Simulation summary

Compound, Space group, Theory, ε′(633 nm), Im(ε) at 633 nm
cubic CuFe4Nb, F-43m, r2SCAN, 0.06, 29
orthorhombic CuCaBaSi3, Fmmm, r2SCAN, 10, 10
Sc2Co2Si, Immm, r2SCAN, 3.9, 21
La2In2Sn, C2/m, r2SCAN, 3.2, 18
orthorhombic Ga2ZrHf, Amm2, r2SCAN, 2.6, 16
hexagonal Ni7Fe2, P-62m, r2SCAN, -10, 28
tetragonal Pt4PdSb2, P4/mmm, r2SCAN, 3.4, 28
Ni6SnSb, P4/mmm, r2SCAN, -12, 19
orthorhombic Mo3VTa, Cmcm, r2SCAN, -1.8, 29
Ca3Au2Ge4, C2/m, r2SCAN, 3.6, 16
orthorhombic Ag3RhSr4, Pmm2, r2SCAN, -3.9, 14
cubic RhV6Si, Pm-3, r2SCAN, -13, 35
orthorhombic ZrHf3, Imm2, r2SCAN, 4.4, 30
rhombohedral SiAs2Te4, R-3m, r2SCAN+rVV10, -9.0, 53
orthorhombic CuSr2SbP, Cmc21, r2SCAN+rVV10, 7.1, 4.7
Ca3LaSe4, I4/mmm, r2SCAN+rVV10, 2.7, 0.97
tetragonal ZnCdSr4, P4/mmm, r2SCAN, -10, 6.8
Ba2Pd4Ge3As, P-4m2, r2SCAN, -8.4, 12
Hf4Ir3Zn, I4/mmm, r2SCAN, -2.1, 18
rhombohedral TaSe2, R-3m, r2SCAN+rVV10, -0.90, 4.4
tetragonal GaZnAg2, P4/mmm, r2SCAN, -21, 22
tetragonal GaRuLa, P4/nmm, r2SCAN, 5.5, 24
monoclinic In5Ir2La4, P2/m, r2SCAN, -5.0, 17
monoclinic ZnAu, P2/m, r2SCAN, -11, 11
Mg8Ag, I4/mmm, r2SCAN, -32, 11
orthorhombic Ni2Ca3P3, Cmcm, r2SCAN, 7.2, 12
hexagonal Pt3Fe, P63/mmc, r2SCAN, -7.5, 43
orthorhombic InNb3, Cmcm, r2SCAN, -0.32, 25
monoclinic Au2RhCa8, C2/m, r2SCAN, -5.6, 10
tetragonal Bi4Nb5, I4/m, r2SCAN, 3.2, 21
rhombohedral AlZnCu2Y4, R-3m, r2SCAN, 0.47, 14
Rh4Zn2GaSi, P4/mmm, r2SCAN, 4.0, 18